Calculated properties

Nb-site Ti (Ti_Nb) in a sheet of NbAsSe5 (1 in every 4 substituted) was studied in r2SCAN meta-GGA (remark: doubtful), where its work function equals 4.8 eV.
Bi-site Cd (Cd_Bi) (site 2 of 4) in a sheet of Bi4Sb2S2Te7 (doped with 25% cadmium) was studied in GGA-PBEsol (remark: doubtful), where its work function equals 5.4 eV.
Within r2SCAN meta-GGA, the (110) surface of Nb2W6Mo3 in C2/m (4.4 Å film) is found to have a work function of 4.3 eV.
Within HSE06 hybrid DFT, the (110) V5Mo4Rh surface in P4/mmm, no. 123 (film thickness 4.3 Å) is found to have a work function of 4.6 eV.
the (101) RhAuIn4 surface in P4/mmm, no. 123 (film thickness 11.1 Å) was studied in r2SCAN+SOC, where its work function equals 4.1 eV.
the (110) MnCo4Al5 surface in P4/mmm, no. 123 (film thickness 8.0 Å) was studied in r2SCAN meta-GGA, where its work function equals 4.8 eV.
the (101) CaPd4Sn2 surface in I4/mcm, no. 140 (film thickness 5.8 Å) was studied in DFT-LDA (remark: doubtful), where its work function equals 4.2 eV.
A slab cut parallel to the (100) plane of Pt3Ni (ca. 8 Å thick, outermost nickel exchanged for cobalt) was studied in WC, where its work function equals 5.4 eV.
Within TM, the (101) surface of In2AlTe4 in I-42m (5.7 Å film) is found to have a work function of 3.7 eV.
Within r2SCAN meta-GGA, the (010) surface of SrNi2Ga2 in Fddd (7.8 Å film) is found to have a work function of 3.6 eV.
The (110) surface of Ti5CrRh4 in P4/mmm (8.4 Å film) was studied in GGA-PBEsol, where its work function equals 4.4 eV.
the (110) Nb2Ru3In surface in P4/mmm, no. 123 (film thickness 6.7 Å) was studied in vdW-DF-cx, where its work function equals 4.4 eV.